Calculations on a Zn atom (bonded to 4 O at 1.91 to 2.03 Å) in amorphous InGaZnO4 of low density (5.53 g/cm³) (defect-free, quenched sample 2) with LAK on r2SCAN geometries (remark: such values missed their lab check; a learned potential made the glass) yield a quadrupole coupling C_Q of ⁶⁷Zn of 19.4 MHz.